HSE06 hybrid DFT predicts that Tl2Se (P6_3/mmc, no. 194) has a theoretical energy band gap of 0.00 eV.
r2SCAN+rVV10 gives calcite CaCO3 (R-3c, no. 167) a theoretical energy band gap of 5.76 eV.